{"compound": "tetragonal AlTiN2", "space_group": "I4_1/amd, tetragonal", "system": "migration of the boron interstitial, the diffusing boron pushes a host nitrogen atom off its site and takes its place along the way", "method": "RPBE on rescaled r²SCAN geometries", "remark": "not checked against measurements", "migration barrier for diffusion in three dimensions (without zero-point energy) [eV]": 0.96, "migration barrier for diffusion in three dimensions (with zero-point energy from r2SCAN) [eV]": 0.92}
{"compound": "cubic BP", "system": "Nb_{B} defect, at the chemical-potential limit giving the lowest formation energy, Δμ(Nb) = -1.6 eV, Δμ(B) = -0.35 eV (elemental references)", "method": "r²SCAN with HSE06 band edges", "remark": "not converged with the cell's size; not checked against measurements", "formation energy with Fermi level at valence band top (charge +2) [eV]": 5.35, "formation energy with Fermi level at valence band top (charge +1) [eV]": 5.87, "formation energy with Fermi level at valence band top (charge 0) [eV]": 6.53, "formation energy with Fermi level at valence band top (charge -1) [eV]": 8.70, "formation energy with Fermi level at valence band top (charge -2) [eV]": 11.18, "formation energy with Fermi level in mid gap [eV]": 6.53}
{"compound": "reaction Al(CH3CH(CH2)CH3)(Me-amd)* → Al(CH3CH(CH2)CH3)* + Me-amd* on Al-terminated NiAl(100)", "system": "Me-amd: N,N'-dimethylacetamidinate", "method": "optB88-vdW//rev-vdW-DF2", "remark": "the same calculation in rev-vdW-DF2 missed its lab check; DFT didn't follow the whole path", "activation barrier from the adsorbed reactant [eV]": 0.78}
{"compound": "amorphous In2O3", "system": "O atom (bonded to 4 In; 3.01 Å from the defect) (the higher in coupling of 2 such) at an O vacancy holding one H (charge +1; as H on metal; the missing O was bonded to 4 In; nearest metals In at 2.3 Å, In at 2.4 Å, In at 2.5 Å, In at 2.5 Å and In at 3.0 Å)", "method": "LAK on r²SCAN geometries", "remark": "such values missed their lab check; a learned potential made the glass", "quadrupole coupling C_Q of ¹⁷O [MHz]": 3.17}
{"compound": "polar orthorhombic (Pca21) ZrO2 with Y on 12.5% of the cation sites and W on 6.25% of the cation sites", "system": "no applied stress, Zr26Y4W2O64 quasirandom supercell (one configuration), homogeneous reversal via polar-spacer layer interchange", "method": "DFT (PBEsol)", "remark": "the same calculation in r2SCAN+rVV10 missed its lab check; real films switch at far lower fields", "intrinsic coercive field from the path's steepest slope (forward) [MV/cm]": 9.2, "intrinsic coercive field from the path's steepest slope (backward) [MV/cm]": 6.7}
{"compound": "amorphous In-Ga oxide (In:Ga = 2:1)", "system": "O atom (bonded to 2 In and 1 Ga at 1.92 to 2.18 Å), defect-free, quenched sample 4", "method": "HSE06 on r²SCAN geometries", "remark": "such values missed their lab check; a learned potential made the glass", "quadrupole coupling C_Q of ¹⁷O [MHz]": 5.09}
{"compound": "H2(ads) → 2 H(ads) on Al/Sc-terminated Al3Sc(111), I precoverage 6.0 nm⁻²", "system": "1.16 nm² surface supercell", "method": "RPBE//rev-vdW-DF2", "remark": "not checked against measurements", "reaction energy (each species adsorbed separately) [eV]": -0.26}
{"compound": "gaseous SbF2Br", "system": "name: bromodifluoroantimony", "method": "binary-encounter-Bethe (BEB) theory on G0W0 levels//ωB97X-D3(BJ)", "remark": "not checked against measurements", "electron energy at the peak of the ionization cross section [eV]": 78}
{"compound": "luzonite-type AlGa3As4", "system": "La_{Ga} defect, alloy with an ordered atomic arrangement", "method": "r2SCAN meta-GGA", "distance from the La atom to its nearest neighbour, As (charge 0) [Å]": 2.83, "displacement of the La atom from the lattice site (charge 0) [Å]": 0.40}
{"compound": "HCOOH* → HCO* + OH* on CO/Ir(211) (CO precoverage = 9.1 nm⁻²)", "system": "1.09 nm² surface supercell", "method": "r²SCAN+rVV10//rev-vdW-DF2", "remark": "the same calculation in rev-vdW-DF2 missed its lab check on clean surfaces' barriers", "activation barrier from the adsorbed reactant [eV]": 1.28, "reverse activation barrier from the separately adsorbed products [eV]": 0.77, "energy of the transition state relative to the gas-phase reactant [eV]": 0.39, "energy of the transition state less that on the clean surface, both relative to the gas [eV]": 1.28}
{"compound": "hexagonal SiC", "space_group": "P6_3mc, hexagonal", "system": "germanium replacing silicon at the carbon-core 30° Shockley partial basal dislocation, 4H polytype, Burgers vector 1/3⟨1-100⟩, line along ⟨11-20⟩, glide plane (0001), core structure: glide set, with its core atoms paired along the line, one defect per 12.3 Å of line", "method": "r2SCAN meta-GGA", "remark": "this method missed its lab check in Si", "binding energy to the dislocation (positive if they attract, charge 0) [eV]": 0.26}
{"compound": "pristine Mo(110) slab", "system": "band of the symmetric N-C stretch of CH3 bonded to N (one mode per cell) at the reacting site before the step NMe2* → MeN=CH2* + H* (earlier: NMe2 is adsorbed alone), 1.1 nm² supercell", "method": "rev-vdW-DF2", "remark": "such values missed their lab check in r2SCAN+rVV10", "harmonic wavenumber [cm-1]": 893}
{"compound": "hexagonal HfB2", "space_group": "P6/mmm, hexagonal", "system": "migration of the hydrogen interstitial, at the highest-energy saddle point for 3D diffusion, H coordinated by 2 B", "method": "r2SCAN meta-GGA", "vibrational energy ħω of H in the fixed host (lower of two modes across the path) [meV]": 217, "vibrational energy ħω of H in the fixed host (higher of two modes across the path) [meV]": 270}
{"compound": "hydrogen-terminated germanium (110) with one Ge-H bond per top-layer atom", "system": "etch step (*Ge)(*GeH)2GeBr + HBr(g) → (*GeH)2GeBr2 + *GeH (HBr breaking the Ge-Ge back bond), 1.36 nm² supercell", "method": "r²SCAN+rVV10", "remark": "not checked against measurements", "adsorption energy before reaction (negative if bound) [eV]": -0.22, "reaction energy (from the separated reactants to the product) [eV]": -0.22}
{"compound": "V-doped 2H-WSe2 (P63/mmc, 12.5% of W sites substituted, 2.0×10²¹ cm⁻³)", "system": "bulk layered structure, periodically repeated neutral impurities, r2SCAN+rVV10 lattice of the pure host, spin-orbit coupling not included", "method": "TASK on r²SCAN+rVV10 geometries", "remark": "not checked against measurements", "mean energy of the minority-spin V d level in the conduction band (above the valence band edge) [eV]": 2.34, "bottom of the minority-spin V d level in the conduction band (above the valence band edge) [eV]": 1.60, "top of the minority-spin V d level in the conduction band (above the valence band edge) [eV]": 2.72, "filling of the minority-spin V d level in the conduction band [%]": 0.0, "share on V of the minority-spin V d level in the conduction band [%]": 37}
{"compound": "Tm:HfO2 in the non-polar Pbcn phase, with Tm on 6.25% of cation sites and compensating V_O on 1.56% of O sites", "system": "relaxed lattice parameters and positions (zero stress), one Hf30Tm2O63 SQS, no configurational averaging", "method": "r2SCAN meta-GGA", "remark": "not checked against measurements", "energy relative to the polar Pca21 phase [meV per formula unit]": 50.2}
{"compound": "wurtzite AlN", "space_group": "P6_3mc, hexagonal", "system": "Sc_{Al}–Ti_{Al}, charge -1, spin 1, about Cs symmetry, nucleus: Al with 4 N at 1.86 to 1.90 Å, 2.92 Å from the atom with the most spin, mean of 2 alike", "method": "DD-PBE0 on HSE06 geometries", "quadrupole coupling eQVzz/h of ²⁷Al [MHz]": -2.38, "net spin on the atom (in its Voronoi cell) [electrons]": 0.023}
{"compound": "clean (111) surface of Cu2O", "system": "C atom (in C2H5; bonded to 2 H and C, and to O of the surface) of reacted AlEt3 (split into C4H10Al (on Cu and O) and C2H5O (with O from the slab, with no bond to the surface)), adsorbed at an areal density of 0.81/nm²", "method": "PBEsol ΔSCF on r²SCAN+rVV10 geometries", "remark": "its lab check passed, but had no case like this; another termination may be more stable; the surface is metastable, as it has a lower form; other products may be lower; less sure, as electrons probably drifted into a level that the hole pulls down", "core-level C 1s binding energy (from the vacuum level of the adsorbate-free surface, calibrated to one measured line) [eV]": 291.70}
{"compound": "aqueous [Fe(C6H6O7)(H2O)3]", "system": "octahedral, quintet, ligand bound by 1 alcohol OH and 2 carboxyl O, protonated at carboxyl O and coordinated alcohol O; ligand, in any protonation state: citrate", "method": "B3LYP-D4/C-PCM with no outer waters", "highest harmonic wavenumber [cm-1]": 3834}
{"compound": "pristine cobalt (0001) substrate", "system": "surface Co atom (bonded to 9 Co, and to F of the adsorbate; level with the adsorbate-free surface's top heavy atom; one of 7 alike) beside the adsorbed product of the step WF6 → WF5* + F*, adsorbed at an areal density of 1.19/nm²", "method": "r²SCAN+rVV10", "remark": "the product may have lower forms", "shortest bond length Co-Co [Å]": 2.41, "longest bond length Co-Co [Å]": 2.57, "bond length Co-F (to the adsorbate) [Å]": 2.03}
{"compound": "Me-amd adsorbed on Ru(10-15) precovered with 23.6 B per nm²", "system": "1.69 nm² cell, Me-amd: N,N'-dimethylacetamidinate", "method": "rev-vdW-DF2", "remark": "the search may have missed a lower arrangement of the layer", "shortest bond from adsorbate N to surface B [Å]": 1.51, "longest C-N bond length within the adsorbate [Å]": 1.46, "C-C bond length within the adsorbate [Å]": 1.50}
{"compound": "SiO2(0001) (α-quartz) with a surface hydroxyl density of 9.7 nm⁻² in the form of geminal silanols", "system": "etch step (*O)2SiF2 + HF(g) → (*O)SiF3 + *OH (HF breaking the Si-O back bond, with a neighbouring group of the surface as the proton's relay), surface unit cell of 1.44 nm²", "method": "RPBE//r²SCAN+rVV10", "remark": "not checked against measurements", "adsorption energy before reaction (negative if bound) [eV]": -0.36}
{"compound": "amorphous InGaZnO4 (cooled at 270 K/ps)", "system": "O atom (bonded to 1 In, 2 Ga and 1 Zn; 3.05 Å from the defect) at an O vacancy with one H 2.7 Å away (charge -1; as H on metal; the missing O was bonded to 1 In, 1 Ga and 1 Zn; the metals nearest to the vacant site are In at 1.3 Å, Ga at 1.6 Å, Zn at 2.7 Å, In at 3.1 Å and Ga at 3.4 Å)", "method": "r2SCAN meta-GGA", "remark": "not checked against measurements; a learned potential made the glass; metals trap two of the electrons, and in HSE06 such forms are almost never as stable as charge +1; without the cell's charged background, about 0.2 eV higher per unit of positive charge; with the core hole its sign may differ", "initial-state O 1s binding-energy shift (relative to its element's mean in the defect-free film) [eV]": 0.40, "initial-state O 1s binding-energy shift (relative to the same atom without the defect) [eV]": 0.03}
{"compound": "pristine W(110) slab", "system": "band of the skeletal bend at C bonded to three C and Ru (the 3rd highest in wavenumber of 3 such; 2 modes per cell) at the reacting site after the step Ru(dmbd)(CO)3 → Ru(dmbd)(CO)2* + CO* (dmbd = 2,3-dimethylbutadiene), 1.1 nm² supercell", "method": "r²SCAN+rVV10", "remark": "not checked against measurements; the product may have lower forms", "infrared intensity (per cell, field normal to the surface) [km/mol]": 1.2}
{"compound": "cubic diamond (C)", "system": "B_{C}–S_{C}, charge 0, spin 1/2, about Cs symmetry, nucleus: C with 4 C at 1.52 to 1.55 Å, 3.92 Å from the atom with the most spin, mean of 2 alike", "method": "HSE06 hybrid DFT", "isotropic ¹³C hyperfine coupling a [MHz]": 25.3, "axial ¹³C hyperfine coupling b (A∥ = a + 2b) [MHz]": 1.47, "net spin on the atom (in its Voronoi cell) [electrons]": 0.016, "net s spin on the atom (in its PAW sphere) [electrons]": 0.003, "net p spin on the atom (in its PAW sphere) [electrons]": 0.006}
{"compound": "hydroxylated α-Al2O3(0001) surface with 15.3 nm⁻² of bridging OH", "system": "reaction O-H* + O-Ta(NtBu)(NEt2)2* → (O)2Ta(NtBu)(NEt2)* + HNEt2 (later ligand exchange; following O-H* + Ta(NtBu)(NEt2)3 → O-Ta(NtBu)(NEt2)2* + HNEt2; the grafted Ta is bonded to one O and two OH of the surface), 1.37 nm² surface cell", "method": "r²SCAN+rVV10", "highest occupied level of the slab (after the step, with any gaseous product gone, relative to vacuum) [eV]": -4.98, "lowest unoccupied level of the slab (after the step, with any gaseous product gone, relative to vacuum) [eV]": -1.32, "change in the cell's outward dipole (after the step, with any gaseous product gone, from the surface before the step) [e Å]": -0.20}
{"compound": "normal Si-Si bond near the interface between SiO2 and Si0.75Ge0.25(001) strained to the Si lattice constant", "system": "1.6 Å into the Si0.75Ge0.25 from interface 1, total charge 0, reaction: Si-Si + H2S → Si-SH + H-Si", "method": "HSE06 hybrid DFT", "remark": "one path at one site in one model; an end point may not be fully relaxed; more than one step, with one saddle converged; the reactants have a lower arrangement; not checked against measurements", "forward barrier [eV]": 2.13}
{"compound": "ZB GaAs", "system": "Zr_{Ga} defect, spin-polarized, total moment 0 μB at charge state +1 and 1 μB at charge state 0", "method": "HISS", "mass-weighted displacement ΔQ between the charge states (+1/0) [amu^½ Å]": 1.35, "largest displacement of an atom between the charge states (+1/0) [Å]": 0.04}
{"compound": "Hf0.75Zr0.25O2 in the antipolar Pbca structure with a cation-site Ge doping level of 3.12%", "system": "relaxed lattice parameters and positions (zero stress), one Hf23Zr8GeO64 SQS, no configurational averaging", "method": "r2SCAN meta-GGA", "remark": "not checked against measurements", "energy relative to the polar Pca21 phase [meV per formula unit]": -0.4}
{"compound": "F/Si(100)-(2×1) (1 ML, one F per dimer atom)", "system": "C atom (in C2H4; bonded to 2 H and C, and to Si of the surface; one of 2 alike) of reacted C2H4 (inserted into a surface Si-Si bond), adsorbed at an areal density of 0.85/nm²", "method": "HSE06 ΔSCF on r²SCAN+rVV10 geometries", "remark": "other products may be lower", "core-level C 1s binding energy (from the vacuum level of the adsorbate-free surface, calibrated to one measured line) [eV]": 290.52}
{"compound": "β-Ga2O3", "system": "C_{O}–Zn_{Ga}, charge +3, O position with CN 3 and d(O–Ga) = 1.84–1.94 Å, plus Ga position with CN 4 and d(Ga–O) = 1.84–1.87 Å", "method": "r2SCAN meta-GGA", "remark": "such values missed their lab check, which had only other elements", "initial-state Ga 2p binding-energy shift from the perfect crystal (one atom 2.0 Å from the defect's centre) [eV]": 0.91, "initial-state Ga 2p binding-energy shift from the perfect crystal (one atom 3.2 Å from the defect's centre) [eV]": 1.13, "initial-state Ga 2p binding-energy shift from the perfect crystal (one atom 3.3 Å from the defect's centre) [eV]": 1.31, "initial-state Ga 2p binding-energy shift from the perfect crystal (one atom 3.8 Å from the defect's centre) [eV]": 1.59, "initial-state Ga 2p binding-energy shift from the perfect crystal (one atom 4.1 Å from the defect's centre) [eV]": 1.33, "initial-state Ga 2p binding-energy shift from the perfect crystal (one atom 4.4 Å from the defect's centre) [eV]": 1.30}
{"compound": "Ta(110) at a terrace loading of 0.8 Br/nm²", "system": "etch step *Ta + *Br → TaBr(g) (the Ta is an adatom, and takes Br from the terrace), surface unit cell of 1.23 nm²", "method": "r²SCAN+rVV10", "remark": "the open-shell product is less sure", "zero-point correction to the reaction energy (to the separated products) [eV]": -0.04}